First-principles data

When U2TlRb3Te6 (#12) is calculated with r2SCAN+rVV10, the nearest-neighbour U–Te distance is 2.92 angstrom, the nearest-neighbour Tl–Te distance is 3.38 angstrom and the nearest-neighbour Rb–Te distance is 3.52 angstrom. When LaZn2Ga2 (P4/nmm) is calculated with r2SCAN, the formation energy from the elements is -0.57 eV/atom. When PtBa8As2 (#12) is calculated with r2SCAN, the ⟨V_Bader⟩(Ba) is 48.3 Å^3, the ⟨V_Bader⟩(Pt) is 49.1 Å^3 and the ⟨V_Bader⟩(As) is 49.7 Å^3. We ran r2SCAN+rVV10 on ScAgBaTe3 (#63) and found that its electron band mass is 0.72 m_e.